Simulation summary

Within transition-state theory on HSE06-D3(BJ)//r2SCAN+rVV10, the reaction C4H10O3P* + H2O → BuPO3H2 + OH* at a full inhibitor layer of butylphosphonic acid (bound by BuPO3H2 + OH* → PC4H10O3* + H2O; 3.4 per nm²) on amorphous TiO2 with 4.1 OH/nm² (A = 1.46 nm², P = 10 Pa) (remark: r2SCAN+rVV10 missed its lab check on layers' densities and losses; an unconfirmed saddle; one patch of a glass that a learned potential made; the loss may only thin the layer; the products lie above the transition state; the saddle covers only an earlier part of the step; the saddle covers only part of the step; the top comes before the co-reactant splits; with estimated vibrations) is found to have a log10 of the net turnover frequency in s⁻¹ at 150 °C, neglecting competing reactions of -13.3, a log10 of the net turnover frequency in s⁻¹ at 250 °C, neglecting competing reactions of -10.4, a log10 of the net turnover frequency in s⁻¹ at 350 °C, neglecting competing reactions of -8.4 and a log10 of the net turnover frequency in s⁻¹ at 450 °C, neglecting competing reactions of -7.0. An In atom (bonded to 5 O; 3.48 Å from the defect) at an O vacancy (charge +2; the missing O was bonded to 3 In and 1 Ga; nearest metals Ga at 2.1 Å, In at 2.5 Å, In at 2.5 Å, In at 2.6 Å and Zn at 2.8 Å) in In-Ga-Zn oxide (amorphous, 4:1:1 metal atomic ratio) was studied in HSE06 on r2SCAN geometries (remark: such values missed their lab check, which had only other elements; a learned potential made the glass; the sign means little, as η is near 1), where its ¹¹⁵In nuclear quadrupole coupling constant (C_Q) equals -205 MHz. an isolated slab with 8 metal-atom layers built from bulk P42/nmc ZrO2 in the (001) orientation (Miller indices referred to a 3.6 × 3.6 × 5.2 Å cell, clean surface) was studied in r2SCAN+rVV10 (remark: not checked against measurements; the k-mesh can miss a band edge), where its bulk-referenced electron affinity (average of the two surfaces) equals 3.57 eV. The reaction [C6H6N]* + Ru(EtCp)2 → EtCp* + [C6H6N]Ru(EtCp) (Ru(EtCp)2 = bis(ethylcyclopentadienyl)ruthenium) at a full inhibitor layer of aniline (bound by aniline → C6H6N* + ½ H2; 4.5 per nm²) on clean TiN(100) (A = 1.78 nm², P = 10 Pa) was studied in transition-state theory on r2SCAN+rVV10 (remark: not checked against measurements; from a constrained structure, not a true saddle; the final products' energy is unknown; with estimated vibrations), where its log10 of the net turnover frequency in s⁻¹ at 150 °C, neglecting competing reactions equals -74.8, its log10 of the net turnover frequency in s⁻¹ at 250 °C, neglecting competing reactions equals -60.7 and its log10 of the net turnover frequency in s⁻¹ at 350 °C, neglecting competing reactions equals -51.1. the reaction Ir(EtCp)(CO)2(g) → Ir(s) + cyclo[C(CHCH3)CHCHCHCH](g) + 2 CO(g) + 1/2 H2(g) was studied in ωB97M-V with measured sublimation enthalpies (remark: this method missed its lab check), where its reaction enthalpy at 298 K equals 1.91 eV. A C atom (bonded to 2 C and O, and to N of the surface) of intact adsorbed acetylacetone (enol) on clean AlN(10-10) (at a coverage of 1.08/nm²) was studied in PBEsol ΔSCF on r2SCAN+rVV10 geometries (remark: its lab check passed, but had no case like this; at best metastable, as a reacted form is lower), where its EB(C 1s) (adsorbate-free surface E_vac = 0, calibrated to one experimental line) equals 292.83 eV. The reaction Mo(NtBu)2(NMe2)2 → Mo(NtBu)(NMe2)2* + NtBu* (Mo(NtBu)2(NMe2)2 = bis(tert-butylimido)bis(dimethylamido)molybdenum) at a full inhibitor layer of pyridine (bound by pyridine → C5H4N* + ½ H2; 4.7 per nm²), less one molecule per cell, on bare W(110) slab (A = 1.48 nm², P = 10 Pa) was studied in transition-state theory on optB88-vdW//r2SCAN+rVV10 (remark: not checked against measurements; from a constrained structure, not a true saddle; the inhibitors move aside, over an unknown barrier; with estimated vibrations), where its log10 of the rate constant from the adsorbed state in s⁻¹ at 250 °C equals -41.4. Within r2SCAN+rVV10 on rev-vdW-DF2 geometries, an ordered monolayer of the thiol C2H6S (R-SH → RS* + ½ H2, R = ethyl) on unmodified nickel (111) (areal density 4.81 nm⁻², 1-molecule supercell) (remark: not checked against measurements; uncertain by about 0.2 μB) is found to have a FM slab spin moment difference, coated minus uncoated of -0.6 μB per molecule. Within ωB97M-V/SMD//B3LYP-D4, the aqueous cleavage of the Ga-O bond of Ga(OH)2(H2O)-OZn(OH)(H2O)2 (a cluster model of an oxide of In, Ga, Zn or Sn, such as IGZO or ITO) by H2O2 (keeping its O-O bond) (3 extra explicit H2O, [etchant] = 1 M, incoming ligand coordinates to the metal first) (remark: this method missed its lab check; includes the metal's uptake of water; the metal may hold too few waters; forms with a further bridge, which can be much lower, were left out) is found to have a Gibbs free energy of association of the separated reactants into the reactant complex at 25 °C of -0.9 kJ/mol, a Gibbs free energy of the first transition state (Ga-O bond formation and H transfer) relative to the separated reactants at 25 °C of 38.6 kJ/mol, a Gibbs free energy of the intermediate (bond intact, new non-water ligand on the metal) relative to the separated reactants at 25 °C of 8.6 kJ/mol, a Gibbs energy at 25 °C of the second transition state, where the gallium–oxygen bond breaks, referenced to infinitely separated reactants of 44.7 kJ/mol and a G(product complex) − G(separated reactants) at 25 °C of 10.0 kJ/mol. Al substituting for Ru at the Σ7 (321)[-111] symmetric tilt grain boundary in CsCl-type RuAl (3.0 solute atoms per nm²) was studied in LAK + Landauer transport (remark: the same calculation in r2SCAN missed its lab check on pure metals' clean boundaries; may not be converged), where its change in specific resistance relative to the clean grain boundary equals 0.39 fΩ m², its RA equals 1.57 fΩ m², its mean reflection coefficient for electrons equals 68.1 % and its area-normalized Landauer conductance equals 0.4346 ×10¹⁵ S/m². Shear displacement of 1/2[1-11] across the (110) slip plane in copper dialuminide in #140 (interlayer distance across the slip plane: 1.35 Å) was studied in DFT (r2SCAN) (remark: not checked against measurements), where its γus (normal relaxation only) equals 1080 mJ/m², its u_max/u_slip on the γ-line, with relaxation only perpendicular to the slip plane equals 0.42 and its maximum restoring stress, relaxation along the plane normal only equals 8.61 GPa. amorphous InAlZnO with metal composition In:Al:Zn = 3:1:2 in atomic ratio was studied in hybrid DFT (HSE06) (remark: a learned potential made the glass; not checked against measurements), where its relative contribution of In orbitals to the bottom conduction state equals 32 %, its relative contribution of Al orbitals to the bottom conduction state equals 3 %, its relative contribution of Zn orbitals to the bottom conduction state equals 14 % and its relative contribution of O orbitals to the bottom conduction state equals 51 %. Within DFT (r2SCAN), interstitial O2 in amorphous Ga-Zn-O (Ga:Zn = 1:2) (charge -2, as a peroxide ion, with O bonded to Zn at 2.03 Å, Zn at 2.11 Å, Zn at 2.14 Å, and O bonded to Ga at 1.97 Å) (remark: a learned potential made the glass) is found to have a bond distance R_O–O of 1.506 Å, an ω_max of the defect (harmonic, host fixed) of 810 cm⁻¹ and an avg. Bader charge per atom of that O of -0.70 e. Within optB88-vdW//r2SCAN+rVV10, the reaction O-H* + HfCp2Me2 → O-Hf(C5H5)2Me* + CH4 (HfCp2Me2 = bis(cyclopentadienyl)dimethylhafnium) at a full inhibitor layer of trimethoxy(propyl)silane (bound by Si(nPr)(OMe)3 + H* → SiC5H13O2* + CH4O; 2.8 per nm²) on amorphous SiO2 with 4.1 OH/nm² (1.45 nm² of surface per supercell) (remark: not checked against measurements; from a constrained structure, not a true saddle; one patch of a glass that a learned potential made; the slab has a lower form) is found to have an apparent barrier (transition state vs. separated reactants) of 3.94 eV, an energy barrier with respect to the adsorbed state of 4.77 eV and an ETS(inhibited) − ETS(uninhibited), each at its best site of 4.99 eV. Within RPBE//rev-vdW-DF2, the O2 adsorbate on the Co/Si-terminated CoSi2(110) facet (remark: the same calculation in rev-vdW-DF2 missed its lab check) is found to have an E_ads (negative if bound) of -2.40 eV and a formation energy ΔEf with respect to gaseous H2O and H2 of 2.32 eV. the gas-phase reaction [HfF4]2 → 2 HfF4 was studied in PBE0-D3(BJ) (remark: not checked against measurements), where its enthalpy change of dissociation at 298 K equals 85.4 kJ/mol and its entropy of reaction, ΔS_rxn (T = 298 K, P = 1 bar) equals 149 J/(mol K). Within DFT (r2SCAN), slip by 1/6[11-2] on (111) in GaAs in F-43m (in the glide set, with 2×10²⁰ free electrons per cm³) (remark: not checked against measurements) is found to have a γus (normal relaxation only) of 1329 mJ/m², a u_max/u_slip on the γ-line, with relaxation only perpendicular to the slip plane of 0.5, a maximum restoring stress, relaxation along the plane normal only of 18.74 GPa and a generalized stacking fault energy (GSFE) at the end of the slip path, relaxed only normal to the fault plane of 52.8 mJ/m². Within r2SCAN+rVV10, polar o-Hf0.5Zr0.5O2 with 6.25% of the cations replaced by Y and 1.56% of the O sites left vacant as compensation (relaxed lattice parameters and positions (zero stress), one Hf15Zr15Y2O63 SQS, no configurational averaging) is found to have a lattice parameter a of 5.262 Å, a lattice constant b of 5.055 Å and a c-axis length of 5.091 Å. Within detailed balance with unit sticking on RPBE//rev-vdW-DF2, Al(CH3)BrCl on Al-terminated gamma-TiAl(110) (remark: the same calculation in rev-vdW-DF2 missed its lab check on binding energies) is found to have a log10 of the desorption rate constant in s⁻¹ at 200 °C of 7.8, a log10 of the desorption rate constant in s⁻¹ at 300 °C of 9.4 and a log10 of the desorption rate constant in s⁻¹ at 400 °C of 10.5. Within r2SCAN+rVV10, Cr(CO)6 adsorbed on hydroxylated monoclinic HfO2(-111), with 2.3 terminal OH and 2.3 bridging OH per nm² (coverage 0.76 per nm², intact) (remark: a bond of the surface opens) is found to have a shortest adsorbate–surface O–Hf distance of 2.11 Å, a shortest adsorbate–surface C–O distance of 1.28 Å, a shortest hydrogen bond donated by surface O-H groups, H···O distance of 2.04 Å, a largest change in d(C–O) from the free to the adsorbed molecule of 0.177 Å and a largest change in d(Cr–C) from the free to the adsorbed molecule of 0.173 Å. Within ωB97M-V//r2SCAN+rVV10, the reaction O-[C4H12NSi]* + HfCl4 → O-HfCl3* + [C4H12NSi]Cl at a full inhibitor layer of bis(dimethylamino)dimethylsilane (bound by SiMe2(NMe2)2 + H* → SiC4H12N* + C2H7N; 1.8 per nm²), less one molecule per cell, on amorphous Al2O3 with 7.2 OH per nm² (1.11 nm² cell) (remark: not checked against measurements; one patch of a glass that a learned potential made; the slab has a lower form) is found to have a reaction energy with the products still adsorbed, referenced to the separated reactants of -1.01 eV and a ΔE, separated reactants → separated products of 0.09 eV. an isolated system of one neutral phosphorus atom and one neutral niobium atom (lowest-lying state found, unrestricted orbitals) was studied in scalar-relativistic r2SCAN, where its total spin squared ⟨S²⟩ at an interatomic distance of 0.5 Å equals 0.00, its total spin squared ⟨S²⟩ at an interatomic distance of 0.6 Å equals 0.00, its total spin squared ⟨S²⟩ at an interatomic distance of 0.7 Å equals 0.00, its total spin squared ⟨S²⟩ at an interatomic distance of 0.8 Å equals 0.00, its total spin squared ⟨S²⟩ at an interatomic distance of 0.9 Å equals 0.00 and its total spin squared ⟨S²⟩ at an interatomic distance of 1 Å equals 2.01. F at the Σ9 (221)[1-10] symmetric tilt grain boundary in bcc Mo (interstitial, 1.12 solute atoms per nm²) was studied in DFT (r2SCAN), where its d_min(F-Mo) equals 2.19 Å, its Bader charge qB of the F impurity equals -0.81 e and its increase in normal expansion over the pure, solute-free grain boundary equals 0.10 Å. Within G0W0@r2SCAN + r2SCAN relaxation energies, a Si-for-Ba substitution (Si_Ba) in tetragonal BTO in #99 (remark: the perfect host is probably unstable at 0 K; the host's gap is unsure; not converged with the cell's size; not checked against measurements) is found to have a charge-state transition level (0/+1) referenced to the VBM of 3.25 eV. Within HSE06 (partly with r2SCAN force constants) + T-matrix and Boltzmann transport, In on Si's site in 4H-SiC in P63mc (4H polytype, hexagonal (h) Si site, charge -1, no free-carrier scattering, averaged over directions) (remark: the same calculation in r2SCAN missed its lab check on dopants that give free carriers; the defect's scattering is probably a little low; from a small supercell, whose images affect the defect strongly) is found to have a κ_lat(300 K) at a defect concentration of 1×10¹⁷ cm⁻³ of 465 W/(m K), a lattice component of the thermal conductivity at 300 K with 1 × 10¹⁸ defects per cm³ of 427 W/(m K), a κ_lat(300 K) at a defect concentration of 1×10¹⁹ cm⁻³ of 328 W/(m K) and a lattice thermal conductivity κL (300 K, 1e20 defects/cm³) of 174 W/(m K). Mo(CH3C(CH2)(CH3)N) adsorbed on Si-terminated Mo5Si3(110) was studied in r2SCAN+rVV10//rev-vdW-DF2 (remark: the same calculation in rev-vdW-DF2 missed its lab check), where its formation energy w.r.t. Mo(s) + CH4(g) + NH3(g) + H2(g) equals 3.66 eV. A Zn atom (bonded to 4 O; 2.50 Å from the defect) at interstitial H (charge -1; as H on metal; nearest metals Zn at 1.7 Å, In at 1.7 Å, Zn at 2.5 Å, In at 3.1 Å and In at 3.3 Å) in In-Ga-Zn oxide (amorphous, 5:1:3 metal atomic ratio) was studied in DFT (r2SCAN) (remark: not checked against measurements; a learned potential made the glass; usually not the lowest form at this charge; without the cell's charged background, about 0.2 eV higher per unit of positive charge; with the core hole its sign may differ), where its initial-state chemical shift of the Zn 1s binding energy from its mean in the defect-free film equals -0.14 eV and its Zn 1s binding energy shift without final-state effects, relative to the same atom in the absence of the defect equals -0.34 eV. AP-stacked bilayer SnSe2 along the sliding path from AbC AcB to AbC BaC (biaxial strain ε = -2%, site order: bottom to top, uppercase = anion) was studied in rev-vdW-DF2 (remark: the same calculation in r2SCAN+rVV10 missed its lab check; sensitive to the choice of valence shells), where its shear soliton width (Frenkel-Kontorova model) equals 3.32 nm. Within scalar-relativistic Hartree-Fock, an isolated system of one neutral magnesium atom and one neutral iron atom (lowest-lying state found, unrestricted orbitals) (remark: unlike r2SCAN's) is found to have a net unpaired electron count at an internuclear distance of 2.2 Å of 6 and a net unpaired electron count at an internuclear distance of 2.4 Å of 6. Si0.5Ge0.5(100)-(2×1), with one H on each dimer atom, after adsorbing 1.6 HF per nm² (1.23 nm² cell) was studied in RPBE//r2SCAN+rVV10 (remark: a rebuilt layer, which a real surface needn't reach; one random arrangement of the alloy; r2SCAN+rVV10 missed its lab check on level shifts), where its change in the vacuum level from the unmodified surface, with potentials aligned deep in the slab equals 0.18 eV. Within HSE06 on r2SCAN geometries, InP (F-43m) with a substitutional tellurium concentration of 1.2×10²¹ cm⁻³ (6.25% of the phosphorus sublattice) (ordered neutral dopants, r2SCAN+rVV10 lattice parameters of the pristine host, spin-orbit coupling neglected) (remark: this method missed its lab check) is found to have a calculated bandgap shift upon doping, measured between the host-like band edges of -0.001 eV. A surface Ru atom (bonded to H and 9 Ru; level with the adsorbate-free surface's top heavy atom; one of 2 alike) beside the adsorbed product of the step Me* → CH2* + H* (earlier: Me is adsorbed alone) on Ru(0001) (clean surface) (at a coverage of 0.99/nm²) was studied in r2SCAN ΔSCF on r2SCAN+rVV10 geometries (remark: the product may have lower forms), where its EB(Ru 3d5/2) (EF = 0, calibrated to one experimental line) equals 279.70 eV, its binding energy offset of the ruthenium 3d5/2 photoemission peak from the substrate's own peak equals -0.29 eV, its Ru 3d5/2 XPS shift due to initial-state effects, measured from the substrate's own peak equals -0.23 eV and its core-hole screening contribution to the Ru 3d5/2 BE shift relative to the substrate signal equals -0.06 eV.